formula, symmetry, case, theory, theoretical minimum vertical band gap [eV]
Ba2SnTiO6, Fm-3m, -4.5% uniaxial strain along [110], DFT (LDA), 3.021